Simulation summary

formula  symmetry  case  method  remark  result
Tl4ZrS4  C2/m, no. 12  Zn_Tl defect (4-fold site), 1 in 12  r²SCAN+rVV10  -  energy of substitution 1.1 eV
CV2  P-3m1, no. 164  Bi_V defect, 5.56% Bi  r2SCAN  -  lattice parameter a 2.901 Å; lattice parameter c 4.609 Å; ⟨d⟩ from the doped site to its 3 NNs 2.381 Å; volume change per atom 4.126 %
MgC2  C2/m, no. 12  -  PET-OMat-S (machine-learned potential)  -  volume 12 Å^3/atom
TiNiAl3  Cmcm, no. 63  -  PBEsol  -  volume 14 Å^3/atom
In3Al2N4As (11-20) surface  R3m, no. 160  7.0 Å film  r²SCAN+SOC  -  ionisation energy 5.0 eV
ZrSe2  R-3m, no. 166  -  r²SCAN+D3(BJ)-ATM  -  volume 26 Å^3/atom
ordered Sn0.3Ge0.1Si0.6  Cm, no. 8  Ga_Sn defect (site 1 of 3), 1 in 9  N12  -  energy of substitution -0.1 eV
Ag4SnSe5  I4/m, no. 87  Ag_Sn^0 defect, 40-atom cell, from the pure elements  r2SCAN  -  energy of formation 1.3 eV
ordered In0.25Ga0.5Al0.25P  P-42m, no. 111  Hg_Ga defect, 1 in 8  PBEsol  doubtful  energy of substitution 1.7 eV
Hf6ZrC3N4  C2/m, no. 12  V_Hf^0 defect (next to 6 C), 42-atom cell, from the pure elements  PBEsol  -  energy of formation 8.9 eV
InPO4  I41/amd, no. 141  V_O^0 defect, 36-atom cell, from the pure elements  r²SCAN+D3(BJ)-ATM  doubtful: it includes the strain energy of another functional's geometry  energy of formation 4.8 eV
AgF2 (101) surface  I4/mcm, no. 140  3.7 Å film  vdW-DF-cx  -  surface formation energy 0.4 J m⁻²